Simulation summary

Compound  Symmetry  Functional  Shear elastic modulus [GPa]  E [GPa]  experimental value
orthorhombic K3Al2(PO4)3  Pna21  r²SCAN+rVV10  22  55  -
rhombohedral AuScSe2  R-3m  r²SCAN  14  39  -
cubic Mg2Ir6B  Fm-3m  PBEsol  106  279  -
cubic strontium yttrium niobate (Sr2YNbO6)  Fm-3m  r²SCAN+rVV10  66  173  -
tetragonal BeSiSb2  I-42d  r²SCAN  45  109  -
monoclinic CuMnO3F  C2/m  r²SCAN+U+rVV10  91  234  -
cubic Ca3Co4Si4  I-43m  r²SCAN  62  158  -
cubic HfZr3O  Pm-3m  PBEsol  72  184  -
rhombohedral Sc2GeS  R-3m  r²SCAN  52  129  -
orthorhombic Sc3Ni4Ge4  Immm  r²SCAN+rVV10  88  219  -
tetragonal FeGa2Se4  P-42m  r²SCAN  26  67  -
hexagonal Ta2V3Si  P63/mmc  r²SCAN  76  203  -
AgCuHgGeTe4  I-4  r²SCAN+rVV10  17  47  -
PdTe2  P-3m1  r²SCAN  22  57  -
orthorhombic V2Mn3Ga  Cmmm  r²SCAN  77  181  -
tetragonal potassium tetracyanothallate(III) (KTl(CN)4)  I41/a  r²SCAN  4  11  -
AuGaSn  P4/nmm  r²SCAN  13  36  -
orthorhombic PaVO5  Pma2  r²SCAN+U  67  176  -
MoSi2-type Hf2Cu  I4/mmm  r²SCAN  60.5  157  -
monoclinic CaDyScSe4  P2/m  r²SCAN  32  79  -
cubic Ti4As3  I-43d  r²SCAN+rVV10  80  203  -
monoclinic CuSi2P3  Cc  r²SCAN  66  164  -
B-site ordered inverse spinel nickel ferrite  P4122  r²SCAN+U  75  201  NiFe2O4 (Fd-3m): shear modulus 73.4 GPa (polycrystal, 298 K), Young's modulus 180 GPa
monoclinic Sc2CoSi2  C2/m  r²SCAN  84  205  -
NiAs-type titanium monoantimonide  -  LDA  51  132  -
tetragonal LaZnGa3  I4mm  r²SCAN  39  100  -
Na2ZnO2  P21/c  r²SCAN  33  84  -
CuAlGeS4  I-4  r²SCAN+D4  31  79  -
InAsSe  P-1  r²SCAN+rVV10  15  39  -
tetragonal CuZn2AlS4  I-4  r²SCAN+rVV10  36  96  -
β-diniobium carbide  P-31m  r²SCAN  126  323  -
La2PtSi2  C2/m  r²SCAN  41  104  -